cotunnite-type calcium dihydride(100) surface (Pnma, No. 62) by r2SCAN+rVV10 -> surface energy 0.74 J/m²
monoclinic vanadium telluride V₅Te₈ (C2/m, No. 12) by r2SCAN+rVV10 -> width of the hyperbolic range of photon energy 0.00 eV, chroma C* 2, lightness L* 71, redness a* -2, yellowness b* -2, least plasma energy over polarisations 1.09 eV
HfZr4N (C2/c), (110) surface by r2SCAN meta-GGA -> work function 3.39 eV
rhombohedral niobium molybdenum sulfide NbMoS₄(0001) surface (R3m, No. 160) by r2SCAN+rVV10 -> surface energy 0.21 J/m²
rhombohedral Sm-Fe-Co compound Sm₂Fe₄Co₁₃ (R3m, No. 160) by r2SCAN, from the optical spectrum -> plasma energy of the free electrons 3.34 eV
BeGeAsP (Cc), (31-1) surface by r2SCAN meta-GGA -> surface energy 1.08 J/m²
trigonal titanium tin nitride Ti₆Sn₂N (P-3m1, No. 164) by r2SCAN meta-GGA -> shear modulus 43 GPa, Young's modulus 117 GPa
FeB2 (Pnma), element: Fe by r2SCAN, calibrated -> isomer shift of ⁵⁷Fe 0.01 mm/s
Cu2InGaTe4 (I-4) by HSE06 hybrid DFT -> highest vibration at Γ, without the longitudinal shift, in HSE06 200 cm⁻¹, strength of the strongest infrared line in HSE06 295 km/mol per formula unit, strength per volume of all the infrared lines in HSE06 3.74 km/mol per Å³, share of the strongest infrared line in the strength of all, in HSE06 34 %, frequency of the strongest infrared line in HSE06 200 cm⁻¹
orthorhombic hafnium titanium nitride HfTiN(010) surface (Pmn2₁, No. 31) by r2SCAN meta-GGA -> surface energy 2.63 J/m²
orthorhombic tantalum nickel phosphide TaNiP₂(102) surface (Pnma, No. 62), spin-paired calculation by r2SCAN meta-GGA -> work function 4.87 eV
Zr₂TlN MAX phase(10-11) surface by r2SCAN meta-GGA -> surface energy 1.46 J/m²
monoclinic Sc-Os-Pt compound Sc₈OsPt₂(11-1) surface (C2/m, No. 12) by r2SCAN meta-GGA -> work function 2.85 eV
orthorhombic zinc platinum oxide Zn₂PtO₄ (Imma, No. 74) by r2SCAN meta-GGA -> density 8.28 g/cm³, energy above competing phases 13 meV/atom, cohesive energy 4.07 eV/atom
orthorhombic ordered Mg₀.₄Cd₀.₆Se (Cmc2₁, No. 36) by r2SCAN+rVV10 -> net moment 0.00 μB per atom
trigonal magnesium cadmium oxide Mg₂CdO₃ (P-3m1, No. 164) by r2SCAN meta-GGA -> lattice thermal conductivity in its best direction at 300 K by the Boltzmann equation in r2SCAN 11.67 W/(m K)